Calculated properties

- dinickel silicide (001)/sodium telluride (110) interface: r2SCAN+rVV10 (remark: this method failed a lab check: work of separation) interface separation energy 1.25 J m⁻²
- amorphous AlGaO3 on GaN: dielectric-dependent PBE0 (remark: a learned potential made the glass) computed insulator band gap 5.83 eV
- CoHf6Sb2 in P-62m: r2SCAN meta-GGA exothermicity of the reaction with Mg(s) 0.00 eV per Mg atom, first-step mass gain due to Mg uptake 0.0 %
- silica(100) [P4_12_12]/lead zirconate (100) stack: r2SCAN+rVV10 with HSE06 band edges VBM of SiO2 relative to PbZrO3 -3.80 eV, CBM of SiO2 relative to PbZrO3 0.224 eV